Ti4N3 (Pm-3m) by DFT (PBEsol) → mean linear thermal expansion at 300 K in the full quasi-harmonic approximation by PBEsol 7.0 10⁻⁶/K, share of the positive part of the expansion at 300 K that modes with a negative Grüneisen parameter cancel, by PBEsol 0.00 %
ordered In0.75Al0.25Bi (P-43m) by r2SCAN+rVV10 → volume 36.2 Å³ per atom
indium titanate (In2TiO5) (Pnma), carriers: electrons by hybrid DFT (HSE06) → electron mass in HSE06, in the lightest direction 0.30 mₑ, electron mass in HSE06, in the heaviest direction 0.36 mₑ, assured density-of-states mass of the electrons in HSE06 0.32 mₑ, complexity factor of the electrons in HSE06 1, assured complexity factor of the electrons in HSE06 1, least vertical distance from the electrons' band to the next, near its edge, in HSE06 0.79 eV
Ba2In7Ge (P-4m2) by isotropic Eliashberg theory in r2SCAN → superconducting temperature by isotropic Eliashberg theory in r2SCAN 0.2 K